Computed values

Compound	Space group	System	Theory	Remark	Result	experiment
ordered Sn0.75Ge0.25S2	P2/m	freestanding sheet, 1L	r2SCAN+D3(BJ)	-	average electron effective mass 0.39 mₑ	-
PdPtSi2	P2_1/m	-	PET-OMat-S (machine-learned potential)	-	cell volume per atom 15.2 Å³ per atom	-
cristobalite-type boron phosphate	-	Si_P, 1-in-5 replacement	r²SCAN	-	a 4.382 Å; c-axis lattice parameter 6.758 Å; average distance from the dopant site to its 4 nearest neighbors 1.613 Å; volumetric strain based on volume per atom 2.717 %	-
ordered Sc0.5Al0.5N	P3m1	O_N (site 2 of 6), 1-in-18 replacement	r²SCAN	-	net μ_spin per cell 0.975 μB; largest single-site spin moment (m_max) 0.083 μB	-
AlTi2N (11-20)	P6_3/mmc	6.0-Å-thick slab	r²SCAN	-	density of states within about 0.2 eV of the Fermi energy 0.622 states/eV per atom	-
w-indium nitride (10-10)	-	12.3-Å-thick slab	PBEsol	-	EA 4.98 eV	InN (P63mc): electron affinity = 5.8 eV (approximate)
MgCd4HgSe3S3	Cm	-	PBEsol	-	average electron effective mass 0.08 mₑ	-
CoFeSi4 (100)	C2/m	12.3-Å-thick slab	PBE	doubtful	E_vac − E_F 4.91 eV	-
GaAl11	Amm2	neutral Al vacancy (site 7 of 8), 36-atom cell, Ga-rich	PBEsol	doubtful	E_form 0.69 eV	-
AlGa2PAs2	Pm	P_Al^× (next to 1 As and 3 P), relative to the pure elements, supercell of 24 atoms	PBEsol	-	E_form 2.62 eV	-
ordered CuGa0.5Al0.5S2	I-4	-	PBE	-	a 5.357 Å; c-axis lattice parameter 10.58 Å	-
cesium manganese chloride	R3m	V_Mn^× (site 3 of 3), relative to the pure elements, supercell of 30 atoms	PBEsol	-	E_form 2.39 eV	-
Cr3B4 (100)	Immm	7.2-Å-thick slab	PBE	doubtful	E_vac − E_F 4.38 eV	Cr3B4 (Immm): work function = 3.14 eV (298 K)
Al4Se3S	P3m1	Ge substituting for Al (site 4 of 4), 1 in 16	PBE+D3(BJ)	doubtful	net μ_spin per cell 0.107 μB; largest single-site spin moment (m_max) 0.004 μB	-
Ag	Fm-3m	neutral Ag vacancy, 27-atom cell	r²SCAN	doubtful	density of states within about 0.4 eV of the Fermi energy 0.316 states/eV per atom	-
ordered AlP0.4As0.6	I-4m2	-	r²SCAN	doubtful	average electron effective mass 0.33 mₑ	-
ordered W0.5Mo0.5Te2	P-6m2	vanadium-for-tungsten substitution, 1-in-4 replacement	PBEsol	doubtful: the moment doesn't fit the electron count, so bands are partly filled on this k-mesh	net μ_spin per cell 0.590 μB; largest single-site spin moment (m_max) 0.485 μB	-
tantalum diselenide	-	freestanding sheet	r²SCAN	-	density of states within about 0.4 eV of the Fermi energy 0.483 states/eV per atom	-
CdI2-type platinum diselenide	-	freestanding sheet, 2L	PBE+D3(BJ)	-	ionization potential (IP) 4.79 eV	-
WGe2	I4/mmm	neutral Ge vacancy, 27-atom cell	PBEsol	-	density of states within about 0.4 eV of the Fermi energy 0.370 states/eV per atom	-
CdAs	Pbca	-	PBEsol	-	cell volume per atom 23.2 Å³ per atom	-
NbLi3Te2S2	Cmm2	-	PBEsol	-	average electron effective mass 1.34 mₑ	-
α-quartz GeO2	P3121	(0001) surface, 17.1 Å film	PBEsol+SOC	-	ionization potential (IP) 8.35 eV	-
Ta3Ge2Si4	C222	-	rSCAN	-	density of states within about 0.4 eV of the Fermi energy 0.287 states/eV per atom	-